Computed values

the gas-phase reaction BF3(NHMe2) → BF3 + HNMe2 was studied in r2SCAN-D4//PBE0-D3(BJ) (remark: this method missed its lab check), where its bond dissociation energy at 298 K (as an enthalpy) equals 119.9 kJ/mol.

Within ωB97M-V//ωB97X-D3(BJ), the gas-phase dissociation AuMe(CO)⁺ → Au(CO)⁺ + CH3 (remark: not checked against measurements) is found to have a dissociation energy D_0 of 1.69 eV.